First-principles data

slab model of the monoclinic Hf0.5Zr0.5O2 (010) surface (P21/c, free-standing, 6 cation layers), interleaved Hf and Zr planes, top and bottom surfaces each with 2 HCl adsorbed per 27 Å² cell
functional: r²SCAN+rVV10
remark: not checked against measurements
surface stress along the 5.11 Å cell edge (tensile positive): -3.23 N/m
surface stress component perpendicular to the 5.11 Å axis (positive in tension): -2.52 N/m
magnitude of the shear component of the surface stress along the 5.11 Å axis: 0.53 N/m